First-principles data

Crystal; System; Method; Remark; Length of the new Ga-P bond in the product [Å]; Length of the new Ga-H bond in the product [Å]
H-covered 2×2 In₀.₅Ga₀.₅P(001) surface; reaction GaCH3(g) + H* → GaH(CH3)* (insertion in a surface bond) at a surface P atom, one H adsorbed on each dimer, 1.28 nm² slab cell; r²SCAN+rVV10; one random arrangement of the alloy; 2.42; 1.54